compound  symmetry  system  functional  remark  result
RuBiF6  R-3, no. 148  -  r²SCAN and HSE06  -  static k value 9.2
CdK6Te4  P6_3mc, no. 186  -  r²SCAN+rVV10  -  √⟨u_c²⟩ of K at 298 K 0.209 Å; r.m.s. amplitude of thermal vibration of K transverse to the c-axis at T = 298 K 0.175 Å; √⟨u_c²⟩ of Cd at 298 K 0.170 Å; r.m.s. amplitude of thermal vibration of Cd transverse to the c-axis at T = 298 K 0.138 Å; √⟨u_c²⟩ of Te at 298 K 0.178 Å; r.m.s. amplitude of thermal vibration of Te transverse to the c-axis at T = 298 K 0.145 Å
zircon-type yttrium phosphate  -  at T = 300 K  r²SCAN  -  lattice contribution to the thermal conductivity along a within one grain of size 100 nm 9.3 W/m-K; intragrain lattice thermal conductivity along b for a grain size of 100 nm 9.3 W/m-K; single-grain lattice thermal conductivity κ_l (c axis, 100 nm grain) 13 W/m-K
Y2Cl3  C2/m  holes  r²SCAN + spin-orbit coupling  The undoped crystal's own electrons and holes change the coefficient by 10 μV/K or more up to 10¹⁸ per cm³ at 600 K and up to 10²⁰ at 900 K, and the second set's often at heavier doping and lower temperature too. Those values, of which some even have their sign reversed, hang on the gap, and on giving electrons and holes the same relaxation time. r2SCAN usually makes a gap too narrow. HSE06 gives these bands a gap of 1.22 eV  thermopower S with 1e+18 carriers/cm³ at 600 K 564 μV/K; thermopower S with 1e+19 carriers/cm³ at 600 K 548 μV/K; thermopower S with 1e+20 carriers/cm³ at 600 K 352 μV/K; thermopower S with 1e+21 carriers/cm³ at 600 K 148 μV/K
BiAgY4S8  R3m, no. 160  -  r²SCAN and r²SCAN+rVV10  -  max. polar LO freq. 352 cm⁻¹
CdZn4Se5  R3m  at 300 K  r²SCAN  -  50% quantile of the κ_L-weighted phonon frequency distribution for a 100 nm grain size 62 cm⁻¹; 90% quantile of the κ_L-weighted phonon frequency distribution for a 100 nm grain size 117 cm⁻¹
ZnErAsO  P4/nmm, no. 129  -  r²SCAN  -  static k value 25.7
BaAgGaF6  P312  -  HSE  -  optical permittivity ε_opt 2.15; refractive index 1.47; birefringence 0.028; electronic zero-frequency reflectivity R(0) 0.036; α_el 10.1 Å³ per formula unit
monoclinic potassium holmium double tungstate  -  -  r²SCAN  -  K a-axis RMS displacement at 298 K 0.126 Å; RMS atomic displacement (K, b axis, 298 K) 0.117 Å; √⟨u_c²⟩ of K at 298 K 0.127 Å; Ho a-axis RMS displacement at 298 K 0.081 Å; RMS atomic displacement (Ho, b axis, 298 K) 0.063 Å; √⟨u_c²⟩ of Ho at 298 K 0.068 Å
Ba2Ca2BiAsO  I4mm  electrons  HSE06 + spin-orbit coupling  -  thermopower S with 1e+18 carriers/cm³ at room temperature -317 μV/K; thermopower S with 1e+19 carriers/cm³ at room temperature -142 μV/K; thermopower S with 1e+20 carriers/cm³ at room temperature -45 μV/K
SrSi7N10  Pc  -  r²SCAN  signs depend on the cell's orientation  electro-optic coefficient r33 1.98 pm/V; electro-optic coefficient r13 1.55 pm/V; electro-optic coefficient r31 0.90 pm/V; electro-optic coefficient r11 0.89 pm/V; electro-optic coefficient r23 0.61 pm/V; electro-optic coefficient r21 0.34 pm/V
ordered InAs0.5P0.5  I-42d, no. 122  -  r²SCAN  -  dE_g/dT at room temperature -0.29 meV/K; zero-point renormalisation (ZPR) of E_g -53 meV; band gap renormalization at room temperature -111 meV; temperature-induced bandgap shift from 0 K to 300 K -58 meV; ⟨ε_∞⟩ 11.00
W2ScAgO8  C2/c, no. 15  -  r²SCAN  -  static k value 16.4
vanthoffite Na6MgS4O16  -  -  r²SCAN  -  first moment of the normalized sodium partial phonon density of states 180 cm⁻¹; first moment of the normalized magnesium partial phonon density of states 308 cm⁻¹; first moment of the normalized sulfur partial phonon density of states 690 cm⁻¹; first moment of the normalized oxygen partial phonon density of states 506 cm⁻¹
A15 trichromium silicide  -  -  r²SCAN  -  Cr RMS displacement per axis at 298 K 0.053 Å; Si RMS displacement per axis at 298 K 0.058 Å
BiAuSrBa  F-43m, no. 216  -  r²SCAN+rVV10 and r²SCAN  -  ν of the strongest IR band 93 cm⁻¹; absolute infrared intensity of the most intense band 648 km/mol; total IR intensity 688 km/mol; max. polar LO freq. 115 cm⁻¹